Calculated properties

| formula | symmetry | case | method | remark | result |
|---|---|---|---|---|---|
| amorphous In-Ga-Zn-O (In:Ga:Zn = 2:2:1) | - | O atom (neighbours Ga at 1.84 Å (which has 4 O), In at 2.11 Å (5 O), In at 2.16 Å (5 O)), quenched structure 4, no defects, broadening of 1 eV, energy axis shifted so the ZnO peak matches experiment | r2SCAN with half a core hole | such values missed their lab check; a learned potential made the glass | onset of the O K-edge absorption (where the cross-section reaches 0.25 Mb) 531.68 eV; centroid of the O K-edge absorption (over 528 to 548 eV) 538.79 eV; peak energy of the O K-edge absorption (1st of 2 peaks) 534.6 eV; peak energy of the O K-edge absorption (2nd of 2 peaks) 537.0 eV |
| niobium (Nb) | No. 229 | unsupported 2.99-nm-thick nanosheet with (100) faces, made, 18 monolayers, 300 K, transport along [001], projected onto atomic spheres | r2SCAN | - | share of the ballistic conductance (layer 7 from the top) 6.7 %; share of the ballistic conductance (layer 8 from the top) 6.3 %; share of the ballistic conductance (layer 9 from the top) 6.5 % |
| Σ59 (553)[1-10] symmetric tilt grain boundary in CsCl-type IrAl | - | - | PBEsol + Landauer transport | the same calculation in r2SCAN missed its lab check on pure metals' clean boundaries; may not be converged | specific resistance 7.99 fΩ m²; mean electron reflection probability 72.2 %; Landauer conductance per area 0.09039 ×10¹⁵ S/m² |
| the reaction Ru(C2H5)Cp(CO)2* + H* → RuCp(CO)2* + C2H6* on Ru(0001) precovered with 10.1 H per nm² | - | 1.59 nm² cell | harmonic transition-state theory on optB88-vdW//rev-vdW-DF2 | the same calculation in rev-vdW-DF2 missed its lab check on clean surfaces' barriers; the barrier may be too high, as the path starts above the reactants' lowest state; the search may have missed a lower arrangement of the layer; may be too fast, as any rise to the separated fragments isn't counted | log10 of the forward rate constant in s⁻¹ (200 °C, per site at unit coverages) 1.1; log10 of the forward rate constant in s⁻¹ (300 °C, per site at unit coverages) 3.2; log10 of the forward rate constant in s⁻¹ (400 °C, per site at unit coverages) 4.7 |
| HfSiO4 | I41/amd | vacancy of Si, charge 0, spin 1, about C1 symmetry, nucleus: Hf with 8 O at 1.97 to 2.36 Å, 4.19 Å from the atom with the most spin | DD-PBE0 on HSE06 geometries | a lower, rearranged state exists; the state is in doubt; the isotropic part lacks core polarization | isotropic ¹⁷⁷Hf hyperfine coupling a 5.96 MHz; axial ¹⁷⁷Hf hyperfine coupling b (A∥ = a + 2b) 0.61 MHz |
| clean (110) surface of molybdenum | - | reaction [O]* + Mo(NMe2)4 → NMe2* + [O]Mo(NMe2)3 (Mo(NMe2)4 = tetrakis(dimethylamido)molybdenum) at a full inhibitor layer of acetic acid (bound by AcOH → C2H3O* + O* + ½ H2; 3.9 per nm²), 1.54 nm² supercell, gas pressure 10 Pa | transition-state theory on r2SCAN+rVV10 | not checked against measurements; from a constrained structure, not a true saddle; the adsorbed precursor is ionized, so this holds only at about one per cell; the true top may be higher; with estimated vibrations | log10 of the net rate per site in s⁻¹, ignoring competing reactions (150 °C) -12.0; log10 of the net rate per site in s⁻¹, ignoring competing reactions (250 °C) -10.8; log10 of the net rate per site in s⁻¹, ignoring competing reactions (350 °C) -9.9 |
| Si₀.₅Ge₀.₅(100)-p(2×2) (bare surface, buckled dimers) | - | reaction SiHCl3 → SiHCl2* + Cl*, 1.22 nm² supercell, gas pressure 10 Pa | transition-state theory on rev-vdW-DF2//r2SCAN+rVV10 | this method missed its lab check on sticking probabilities; a lower path may exist; one random arrangement of the alloy | Arrhenius activation energy of the reaction from the adsorbed state (250 °C) 0.34 eV; log10 of the rate constant of the reaction from the adsorbed state in s⁻¹ (250 °C) 8.6; log10 of the reverse rate constant in s⁻¹ (250 °C) -4.8; log10 of the reaction probability per collision (250 °C) -4.6 |
| 4-atom tungsten nucleus on the clean distorted cubic TaN(100) surface | - | lowest total energy among the structures sampled, no cluster-surface reaction | PBEsol | the same calculation in r2SCAN+rVV10 missed its lab check; rests on an intact structure that is metastable against reacting with the surface; a soft, vacancy-free slab, unlike the real crystal | binding energy per atom against isolated adatoms (positive if bound) 1.84 eV; energy to detach one atom as an isolated adatom 3.15 eV; energy per atom relative to the bulk metal 2.23 eV; binding energy per atom against free atoms (positive if bound) 6.92 eV; energy to split into adsorbed clusters of 2 and 2 atoms 3.09 eV |
| a-SiO₂ (4.1 OH/nm²) | - | reaction O-H* + MoO2Cl2 → O-MoO2Cl* + HCl at a full inhibitor layer of trimethoxy(phenyl)silane (bound by SiPh(OMe)3 + H* → SiC8H11O2* + CH4O; 2.1 per nm²), less one molecule per cell,, 1.45 nm² supercell, gas pressure 10 Pa | transition-state theory on optB88-vdW//r2SCAN+rVV10 | not checked against measurements; one patch of a glass that a learned potential made; the reference layer relaxed to a lower form; the slab has a lower form; with estimated vibrations | Arrhenius activation energy of the reaction from the adsorbed state (400 °C) 0.87 eV; log10 of the rate constant of the reaction from the adsorbed state in s⁻¹ (400 °C) 6.7; log10 of the reverse rate constant in s⁻¹ (400 °C) 10.7; Arrhenius activation energy of desorption of the gaseous product (400 °C) 0.39 eV; log10 of the rate constant of desorption of the gaseous product in s⁻¹ (400 °C) 12.5; log10 of the reaction probability per collision (400 °C) -3.1 |
| the gas-phase reaction GeCl3(OtBu) → GeCl2(OtBu) + Cl | - | - | PBE0-D3(BJ) | - | bond dissociation enthalpy at 298 K 370.3 kJ/mol; reaction entropy at 298 K and 1 bar 145 J/(mol K) |
| an O vacancy near the interface of amorphous HfO2 on amorphous InGaZn4O7 | - | 2.9 Å into the amorphous InGaZn4O7 from interface 2, total charge 0, reaction: the O vacancy + H2 → 2 H on its cations | HISS | one path at one site in one model; the reactants have a lower arrangement; not checked against measurements | energy of the initial state relative to the neutral site alone and H2 in the gas 0.59 eV |
| (111) surface of iridium with 25% of its fcc hollows occupied by oxygen in a 2×2 superstructure | - | Cl atom (in Cl2Si; bonded to Si) of reacted SiHCl3 (split into Cl2Si (on Ir and O), H (on O) and Cl (on Ir)), coverage 0.98 × 10¹⁴ cm⁻² | RPBE ΔSCF on r2SCAN+rVV10 geometries | not checked against measurements; other products may be lower | core-level Cl 2p3/2 binding-energy shift (relative to Cl bonded to Si in gaseous SiHCl3, after adding the adsorbate-free surface's work function) -2.07 eV |
| the gas-phase ion-pair formation e⁻ + Zr(SH)3 → Zr(SH)2⁺ + SH⁻ + e⁻ | - | - | B2GP-PLYP-D3(BJ)//ωB97X-D3(BJ) | not checked against measurements | thermochemical threshold energy at 0 K 8.62 eV |
| the asymmetric 44° grain boundary (0 1 -3)/(0 2 -1) in MnP-type NiSi | - | - | r2SCAN + Landauer transport | this method missed its lab check on pure metals' clean boundaries; may not be converged | specific resistance 2.04 fΩ m²; mean electron reflection probability (incident from the (0 1 -3) grain) 50.3 %; mean electron reflection probability (incident from the (0 2 -1) grain) 55.1 %; Landauer conductance per area 0.2583 ×10¹⁵ S/m² |
| gas-phase insertion MoH2Cp2 + SiF2 → MoH(SiHF2)Cp2 | - | - | PW6B95-D3(BJ)//ωB97X-D3(BJ) | the same calculation in ωB97M-V missed its lab check on transition metals' reaction enthalpies | reaction enthalpy at 298 K -202.6 kJ/mol |
| a-HfO₂ (6.7 OH/nm²) | - | reaction OH* + MeSO3H → O3SMe* + H2O (MeSO3H = methanesulfonic acid), 1.19 nm² supercell, gas pressure 10 Pa | transition-state theory on rev-vdW-DF2//r2SCAN+rVV10 | this method missed its lab check on sticking probabilities; no saddle was found; one patch of a glass that a learned potential made; other bonds change too; with estimated vibrations | log10 of the net rate per site in s⁻¹, ignoring competing reactions (150 °C) 4.4; log10 of the net rate per site in s⁻¹, ignoring competing reactions (250 °C) 3.0; log10 of the net rate per site in s⁻¹, ignoring competing reactions (350 °C) 2.4; log10 of the net rate per site in s⁻¹, ignoring competing reactions (450 °C) 2.4 |
| amorphous SiOCN containing 11 atomic percent hydrogen (modeled as Si₄₀O₄₀N₁₈C₁₀H₁₄) | - | reaction Si-N + HF → Si-F + H-N of one molecule with one Si-N bond, at one 1.73 Å bond picked for a low transition state, with the attacked Si bonded to 2 O, 1 N and 1 C, and the leaving N to 3 Si at angles of 107° and 135° to the bond, with the molecule beside it, before it reacts | r2SCAN+rVV10 | the glass is a bond-switching model | distance from the attacked Si to the leaving N 1.73 Å; distance from the attacked Si to the molecule's F 3.33 Å; distance from the molecule's F to the transferred H 0.98 Å; distance from the leaving N to the transferred H 3.44 Å |
| interstitial H in amorphous In-Zn-O with an In/Zn atomic ratio of 5/1 | - | - | HSE06 | a learned potential made the glass; probably too shallow; leaves out levels buried in the valence band | standard deviation over sites of the filled Kohn-Sham level of H (charge -1) 0.15 eV |
| free pair of neutral chlorine and hafnium atoms | - | lowest-energy electronic solution found, vs. two non-interacting atoms | scalar-relativistic Hartree-Fock | not checked against measurements; lacks spin-orbit coupling, which matters here | interaction energy (1.6 Å apart) 9.015 eV; interaction energy (1.8 Å apart) 1.113 eV; interaction energy (2 Å apart) -2.442 eV |
| wurtzite Al₀.₇₅Sc₀.₂₅N with Ca on 2.08% of the cation sites and O on 2.08% of the anion sites | - | cell and ions relaxed to zero stress, single Al₃₅Sc₁₂CaN₄₇O SQS cell | LDA | the same calculation in r2SCAN+rVV10 missed its lab check | electromechanical coupling kt² 20.2 % |
| gas-phase protolysis WH2Cp2 + N2H4 → WH2(NH2NH)Cp + CpH | - | - | r2SCAN-D4//ωB97X-D3(BJ) | the same calculation in ωB97M-V missed its lab check on transition metals' reaction enthalpies | reaction enthalpy at 298 K 121.2 kJ/mol |
| pristine (110) facet of W | - | ordered monolayer of the thiol C7H8S (R-SH → RS* + ½ H2, R = benzyl) | optB88-vdW on rev-vdW-DF2 geometries | not checked against measurements; a small difference, which magnifies errors | reaction energy per added molecule (on going from 3.54 to 4.04 per nm², negative if favourable) -2.5 eV; reaction energy per added molecule (on going from 4.04 to 4.72 per nm², negative if favourable) -2.8 eV |
| elementary step CCHCHCCHC(C)O* + * → CCHCHCCHCO* + C* on Rh(211) | - | - | harmonic transition-state theory on optB88-vdW//rev-vdW-DF2 | the same calculation in rev-vdW-DF2 missed its lab check on barriers | log10 of the forward rate constant in s⁻¹ (200 °C) 6.3; log10 of the forward rate constant in s⁻¹ (300 °C) 7.6; log10 of the forward rate constant in s⁻¹ (400 °C) 8.5; log10 of the backward rate constant in s⁻¹ (300 °C, per site at unit coverages) 0.5 |
| gaseous SiH2(OSiMe3)⁺ | - | singlet, cation of: dihydrido(trimethylsiloxo)silicon | ωB97X-D3(BJ) | - | Si-H distance (center to ligand) 1.470 Å; Si-O distance (center to ligand) 1.534 Å; H-Si-H angle (at the central atom) 121 degrees; H-Si-O angle (at the central atom) 120 degrees |
| Mn in place of Ti paired with a vacancy of O at the 180° domain wall on (100) in tetragonal PbTiO3 | - | with a and b clamped to SrTiO3, charge 0, defect at (0.5, 0.5, 0.5) and (0.5, 0.5, 0) of the non-polar parent's cell, one defect per 65 Å² of wall, wall moving held flat | PBEsol on r2SCAN+rVV10 geometries | not checked against measurements | barrier for the same area of wall without the defect 0.317 eV |
| germanium (space group Fd-3m) substitutionally doped with aluminum to 2.0×10²⁰ atoms/cm³ (0.463 atomic percent) | - | periodically doped with neutral impurities, r2SCAN cell parameters from before doping, excluding SOC, CB edge read at the L point | r2SCAN | not checked against measurements | number of free holes per dopant 1 |
| gas-phase reaction Pt(CO)4 → Pt(CO)3 + CO | - | - | PBE0-D3(BJ) | - | Pt-C distance to the leaving ligand in the reactant 1.951 Å; total Wiberg-Mayer bond order to the leaving ligand 0.67; relaxed force constant of the bond that breaks 211 N/m; Bader charge on the leaving ligand in the reactant -0.08 e; electronic dissociation energy to unrelaxed fragments 158 kJ/mol |
| clean Si(111)-2×2 with adatoms | - | band of the symmetric Si-H stretch of SiH2 bonded to Cl and Si (one mode per cell) at the reacting site after the step SiH2Cl2(g) → SiH2Cl* + Cl* (at an adatom and the nearest rest atom (bare Si and bare Si)), 1.5 nm² surface cell | rev-vdW-DF2 | not checked against measurements; the product may have lower forms | infrared intensity (per cell, field normal to the surface) 7.5 km/mol |
| amorphous In-Ga-Zn-O (In:Ga:Zn = 3:1:2) | - | O atom (bonded to 2 In, 1 Ga and 1 Zn; 3.80 Å from the defect) at interstitial H (charge -1; as a hydroxyl; nearest metals In at 2.6 Å, In at 2.6 Å, Ga at 2.7 Å, Zn at 2.8 Å and In at 3.1 Å) | LAK on r2SCAN geometries | such values missed their lab check; a learned potential made the glass; it may ionize in a larger cell; metals trap two of the electrons, and in HSE06 such forms are almost never as stable as charge +1 | quadrupole coupling C_Q of ¹⁷O 3.68 MHz |
| bare amorphous InGaZnO₄ substrate | - | surface O atom (bonded to 3 Zn, and to Al of the adsorbate; 1.6 Å below the adsorbate-free surface's top heavy atom) beside intact adsorbed AlEt3, coverage 0.86 × 10¹⁴ cm⁻² | r2SCAN ΔSCF on r2SCAN+rVV10 geometries | its lab check passed, but had no case like this; one small patch, and a learned potential made the glass; at best metastable, as a reacted form is lower | core-level O 1s binding energy (from the vacuum level of the adsorbate-free surface, calibrated to one measured line) 536.65 eV; core-level O 1s binding-energy shift (relative to the substrate's own line) 0.62 eV; initial-state part of the O 1s shift (relative to the substrate's own line) 0.44 eV; final-state (screening) part of the O 1s shift (relative to the substrate's own line) 0.18 eV |
| D022 niobium trialuminide | - | tetragonal D0_22-ordered, space group I4/mmm (No. 139) | LAK | not checked against measurements | Fermi surface area summed over both spins 3.84 Å⁻²; mean Fermi velocity 4.02 ×10⁵ m/s; density of states at the Fermi level 0.151 states/(eV atom) |
| bond scission in SiBrCH₃* yielding SiCH₃* + Br* on hexagonal MoSi₂(101̄1) terminated by Si atoms | - | - | harmonic transition-state theory on rev-vdW-DF2 | this method missed its lab check on barriers; the surface itself rearranges; no saddle, as the path falls straight to the products | log10 of the forward rate constant in s⁻¹ (200 °C) 12.1; log10 of the forward rate constant in s⁻¹ (300 °C) 12.1; log10 of the forward rate constant in s⁻¹ (400 °C) 12.1; log10 of the backward rate constant in s⁻¹ (300 °C, per site at unit coverages) 7.2 |